First-principles data

crystal, space group, case, functional, density of states within about 0.4 eV of the Fermi level [states/eV per atom]
Zr₃TaWC₅ (zirconium tantalum tungsten carbide), #8, "neutral Ta-on-Zr antisite defect (site 3 of 3), 30-atom simulation cell", PBEsol, 0.276